Calculated properties

| Compound | Symmetry | System | Theory | Remark | Ionization potential [eV] |
|---|---|---|---|---|---|
| BaS7W2 (001) | C2 | - | r²SCAN+rVV10 | - | 6.9 |
| lanthanum oxyiodide (001) | P4/nmm | - | r²SCAN+rVV10 | - | 6.8 |
| delafossite silver cobalt oxide (01-12) | R-3m | no spin | r²SCAN | - | 4.8 |
| K2PdTe2 | Immm | (110) surface | r²SCAN+rVV10 | - | 3.8 |
| BaAu2O4 | Cmmm | (021) surface | r²SCAN+rVV10 | - | 5.3 |
| CuS2Tm (11-1) | P2/m | - | r²SCAN | 4f levels left out | 4.8 |
| Be3KLaO5 (0001) | P321 | - | r²SCAN+rVV10 | - | 3.8 |
| Cs2O4PdPt2 (001) | C2/m | - | r²SCAN+rVV10 | - | 1.9 |
| Mg2Na3O6Sb (131) | C2/m | - | r²SCAN+rVV10 | - | 4.8 |
| CsNO2 | P21/c | (010) surface | r²SCAN+rVV10 | - | 4.8 |
| CsCu3O2 (001) | P21/m | - | r²SCAN+rVV10 | - | 1.9 |
| HfMoO10P2 (001) | P4/n | - | r²SCAN | - | 8.6 |
| Br4Cs2F2Pd (101) | I4/mmm | - | r²SCAN+rVV10 | - | 6.2 |
| HgCr2O7 | C2 | (001) surface, no spin | r²SCAN+rVV10 | - | 7.7 |
| Mg3TeO6 | R-3 | (11-20) surface | r²SCAN | - | 5.8 |
| α-tantalum oxyphosphate (001) | - | - | r²SCAN+rVV10 | - | 9.3 |
| CsBe2BS4 | Ima2 | (100) surface | r²SCAN+rVV10 | - | 3.0 |
| BeLiP (001) | P4/nmm | - | r²SCAN | - | 3.2 |